Calculated properties

According to LDA, the Ta-Ag-Pd compound TaAgPd in Ama2, no. 40 has a density of states within about 0.4 eV of the Fermi level of 0.531 states/eV per atom.
At the mBEEF level, BaPtSi3 in I4mm shows a density of states within about 0.4 eV of the Fermi level of 0.317 states/eV per atom.
At the r²SCAN level, Cd3In2GaBi3S3 in Cm, no. 8 (lattice fixed to that of Cd3In2GaSb3S3) shows a density of states within about 0.4 eV of the Fermi level of 0.061 states/eV per atom.
At the HSE06 level, the Hf-Mo-Tl-In compound Hf6Mo3TlIn2 in Cmmm, no. 65 shows a density of states within about 0.4 eV of the Fermi level of 0.390 states/eV per atom and an energy of mixing from Hf2MoIn and Hf2MoTl in the P4/mmm structure of 0.686 meV/atom.
At the MS1 level, the Nb-Ru-Al compound Nb2RuAl3 in P63/mmc, no. 194 shows a density of states within about 0.4 eV of the Fermi level of 0.637 states/eV per atom.
According to LDA, ordered Ba0.5Ca0.5Au2Si2 in Cmmm, no. 65 has a density of states within about 0.4 eV of the Fermi level of 0.348 states/eV per atom.
According to r²SCAN, TiMoCN in P31m, no. 157 (lattice fixed to that of HfMoCN) has a density of states within about 0.4 eV of the Fermi level of 0.469 states/eV per atom.
According to PBEsol+SOC, cubic VN has a density of states within about 0.4 eV of the Fermi level of 0.830 states/eV per atom.
At the r2SCAN+rVV10 level, Sc3Co6AlIn2 in C2/m shows a density of states within about 0.4 eV of the Fermi level of 0.408 states/eV per atom.
According to PBEsol, the Pt-Al compound Pt3Al in I4/mcm, no. 140 has a density of states within about 0.4 eV of the Fermi level of 0.518 states/eV per atom.
At the HISS level, ordered CdCuAs0.75P0.25 in I4mm, no. 107 (lattice fixed to that of Mg4Cu4As3P) shows a density of states within about 0.4 eV of the Fermi level of 0.157 states/eV per atom.
At the PBEsol level, the Pt-Cu-Ag compound Pt2Cu3Ag3 in Fmmm, no. 69 shows a density of states within about 0.4 eV of the Fermi level of 0.384 states/eV per atom, a shear modulus (Hill average) of 51.56 GPa, a Young's modulus (Hill average) of 140.7 GPa, a highest zone-centre vibration of the computed cell of 249.7 cm⁻¹, a Poisson's ratio (Hill average) of 0.364 and a longitudinal speed of sound in a polycrystal of 4.285 km/s.
At the PBEsol level, the Nb-Rh-Co compound NbRhCo4 in F-43m, no. 216 shows a density of states within about 0.4 eV of the Fermi level of 1.337 states/eV per atom, a spin polarisation near the Fermi level of -52.29 %, a shear modulus (Hill average) of 98.31 GPa, a Young's modulus (Hill average) of 259.5 GPa, an elastic constant C11 of 366.0 GPa and an elastic constant C12 of 176.9 GPa.
At the PBEsol level, Gd3AlO in P-4m2 shows a density of states within about 0.4 eV of the Fermi level of 1.062 states/eV per atom and a largest spin moment on one atom of 6.918 μB.
At the AM05 level, ordered WIn0.5Ga0.5O4 in Imm2, no. 44 (at 4.5 GPa) shows a density of states within about 0.4 eV of the Fermi level of 0.440 states/eV per atom.
At the rev-vdW-DF2 level, the Y-Zr-Pt-Rh compound YZr2Pt2Rh in I4mm, no. 107 shows a density of states within about 0.4 eV of the Fermi level of 0.803 states/eV per atom.
At the optB86b-vdW level, TiNb3S5Se3 in P3m1, no. 156 shows a density of states within about 0.4 eV of the Fermi level of 0.520 states/eV per atom.
According to r²SCAN, In4N2PAs in Cm, no. 8 has a density of states within about 0.4 eV of the Fermi level of 0.124 states/eV per atom.
At the r2SCAN+SOC level, niobium tantalum carbide (NbTa2C3) in C2/m, no. 12 shows a density of states within about 0.4 eV of the Fermi level of 0.318 states/eV per atom.
According to AM05+U, calcium copper oxide (Ca2CuO3) in Immm, no. 71 has a density of states within about 0.4 eV of the Fermi level of 0.136 states/eV per atom.
At the HSEsol level, the Ti-Ni-Zn compound Ti4NiZn in P4/mmm, no. 123 shows a density of states within about 0.4 eV of the Fermi level of 0.524 states/eV per atom.
At the AM05 level, hafnium titanium carbide (HfTi2C3) in P-3m1, no. 164 (at 5 GPa) shows a density of states within about 0.4 eV of the Fermi level of 0.134 states/eV per atom.
At the WC level, barium gold tin germanide (BaAuSnGe2) in I4mm, no. 107 shows a density of states within about 0.4 eV of the Fermi level of 0.303 states/eV per atom and an energy of mixing from BaAuSn3 and BaAuGe3 in the I4mm structure of 12.76 meV/atom.
According to PBEsol, CdSn2Te2Se in C2, no. 5 has a density of states within about 0.4 eV of the Fermi level of 0.212 states/eV per atom.
At the r2SCAN+SOC level, Zr4Pd4Li3Ag in Imm2 shows a density of states within about 0.4 eV of the Fermi level of 0.538 states/eV per atom.
At the LDA+SOC level, ordered CrTe0.75Se1.25 in R3, no. 146 shows a density of states within about 0.4 eV of the Fermi level of 0.618 states/eV per atom, a largest spin moment on one atom of 2.719 μB and a largest orbital moment on one atom, in size of 0.005 μB.
According to PBEsol, Mg3Ir2Ag in P4/mmm has a density of states within about 0.4 eV of the Fermi level of 0.428 states/eV per atom.
According to PBEsol, lanthanum palladium oxide (La4Pd3O8) in I4/mmm, no. 139 (+1.6% biaxial strain in (001), no Poisson relaxation) has a density of states within about 0.4 eV of the Fermi level of 0.155 states/eV per atom, an energy relative to the unstrained cell of 9.976 meV/atom and a mean in-plane stress, positive in tension of 6.733 GPa.
According to r²SCAN, Pb2Ge7Si in Cm has a density of states within about 0.4 eV of the Fermi level of 0.085 states/eV per atom and a highest zone-centre vibration of the computed cell of 368.1 cm⁻¹.
According to vdW-DF3-opt2, ordered TiSi0.75Ge0.25Te in I-42m, no. 121 (remark: doubtful: it relaxed to a cell whose proportions differ from the given one's by over 8%) has a density of states within about 0.4 eV of the Fermi level of 0.350 states/eV per atom and an energy of mixing from TiGeTe and TiSiTe in the P4/nmm structure of 3.036 meV/atom.
At the AM05 level, the Ru-Rh-Sn compound Ru3RhSn8 in P422, no. 89 (under biaxial strain of +2% in the (100) plane) shows a density of states within about 0.4 eV of the Fermi level of 0.579 states/eV per atom.
At the rev-vdW-DF2 level, ordered Ta0.5Nb0.5Mo4 in Cmmm, no. 65 shows a density of states within about 0.4 eV of the Fermi level of 0.533 states/eV per atom.